{"compound": "RbCdF3 (rubidium trifluorocadmate)", "space_group": "#221", "method": "DFT (r2SCAN)", "volume [Å³/atom]": 17.2}